{"compound": "a shorted capacitor of polar (Pca21) HfO2 (001) between Ti-ended TiN(111) electrodes", "system": "8 cation planes thick, rock-salt TiN strained to fit the film, abrupt single-domain model, polarization counted from cubic fluorite, with 1/2 O removed and 1/2 F added for each outermost cation at its top interface, polarized toward the top interface", "method": "LDA on r2SCAN+rVV10 geometries", "remark": "not checked against measurements; includes any change in the interface's reconstruction", "energy change from the stoichiometric interface (relative to O2 and F2 at 0 K, uncorrected) [eV per O replaced]": 0.62}